Calculated properties

With hybrid DFT (HSE06), we obtain for Ta3MoW4 in P4/mmm a bulk modulus of 277 GPa.
Calculations on CsCl-type CuSc with PET-OMAD-S (machine-learned potential) (remark: without LO-TO splitting) yield a highest zone-center phonon of 195 cm-1.
Calculations on Pb3CGe2 in #119 with HSE12s yield a density of states within about 0.2 eV of the Fermi level of 0.208 states/eV per atom, a shear modulus (Hill average) of 28.14 GPa, a Young's modulus (Hill average) of 71.99 GPa, an elastic constant C11 of 93.06 GPa, an elastic constant C12 of 31.25 GPa and an elastic constant C13 of 40.15 GPa.
Calculations on Mg2SrCs2S4 in #12 ((001)-plane biaxial strain: -1.6%) with DFT-PBEsol yield a volume of 28.1 Å³/atom.
With optB88-vdW, we obtain for GaIn3Se2S2 in #160 (+3% [11-20] uniaxial strain) a lowest optical phonon at the zone centre (negative if imaginary) of 18.76 cm⁻¹.
Calculations on Pd5NiV2 in #139 with DFT-PBEsol yield a volume of 13.7 Å³/atom.
Calculations on ScPbO2F in #11 with DFT (r2SCAN) (remark: without LO-TO splitting) yield a highest zone-center phonon of 555 cm-1.
With MACE-MPA-0 (machine-learned potential), we obtain for Co6Ti2ScLu3 in #8 a formation energy of -0.29 eV/atom.
Calculations on Ni7Fe in #225 with WC (remark: doubtful: it includes the strain energy of another functional's geometry) yield a formation energy of -0.04 eV/atom.
Calculations on rhombohedral graphite (C) in R-3m (+2% uniaxial strain along [11-20]) with GFN1-xTB (tight binding) yield an energy relative to the unstrained cell of 11.05 meV/atom and a uniaxial stress, positive in tension of 20.50 GPa.
With HISS, we obtain for ZrSr2O3F2 in #129 a calculated smallest direct gap of 6.437 eV.
Calculations on Co4LuY3 in #8 with MS-B86bl yield a density of states within about 0.4 eV of the Fermi level of 1.099 states/eV per atom.